Calculations on orthorhombic ordered W0.5Mo0.5N (No. 51) with PBEsol (remark: doubtful: it includes the strain energy of another functional's geometry) yield an energy relative to the Cm ordering of 6.987 meV atom⁻¹. With LDA, we obtain for trigonal In4Ga3AlN8 (No. 156) (remark: doubtful: the gap is so narrow that the bands may be crossed or inverted) a theoretical minimum direct energy gap of 0.050 eV.